YLuO3 (P-3m1), (11-20) surface, 3.6 Å film by GGA-PBE -> electron affinity 2.0 eV